Computed values

crystal  symmetry  case  functional  remark  result
Co-Rh compound CoRh  No. 123  (110)-oriented surface, 7.5 Å thick  LDA  -  density of states within about 0.2 eV of the Fermi energy 1.723 states/eV per atom; degree of spin polarisation around EF -17.92 %; maximum local spin moment 1.786 μB
Pt  Fm-3m  (110) surface, 8.4 Å film  PBE  -  density of states within about 0.2 eV of the Fermi energy 2.072 states/eV per atom
CoPtGeSi  No. 26  (010)-oriented surface, 6.0 Å thick  r2SCAN  -  density of states within about 0.2 eV of the Fermi energy 0.514 states/eV per atom
Mg-Al compound MgAl4  No. 2  (010)-oriented surface, 18.8 Å thick  PBEsol  -  density of states within about 0.2 eV of the Fermi energy 0.406 states/eV per atom
Au-In compound Au3In  No. 139  (100)-oriented surface, 6.2 Å thick  PBE+D3(BJ)  doubtful  density of states within about 0.2 eV of the Fermi energy 0.335 states/eV per atom
YP (yttrium phosphide)  No. 225  (001)-oriented surface, 22.4 Å thick  r2SCAN  -  density of states within about 0.2 eV of the Fermi energy 0.061 states/eV per atom
WMoSi4 (tungsten molybdenum silicide)  No. 123  -  PW91  -  density of states within about 0.2 eV of the Fermi energy 0.083 states/eV per atom
Fe-Ni compound Fe3Ni2  No. 12  (100)-oriented surface, 5.7 Å thick  AM05  -  density of states within about 0.2 eV of the Fermi energy 1.117 states/eV per atom; degree of spin polarisation around EF -58.64 %; maximum local spin moment 2.667 μB
Ni2GaAs (nickel gallium arsenide)  No. 31  (100)-oriented surface, 5.1 Å thick  PBE  -  density of states within about 0.2 eV of the Fermi energy 0.658 states/eV per atom
tetragonal CuZr2  -  (110)-oriented surface, 9.0 Å thick  MS2  -  density of states within about 0.2 eV of the Fermi energy 1.261 states/eV per atom
Ag-Cu-Sn compound Ag2CuSn  No. 31  (100)-oriented surface, 4.6 Å thick  PBE  -  density of states within about 0.2 eV of the Fermi energy 0.486 states/eV per atom
TaMoN2  P-3m1  -  PBE  -  density of states within about 0.2 eV of the Fermi energy 0.397 states/eV per atom; average Fermi velocity 6.105 10⁵ m/s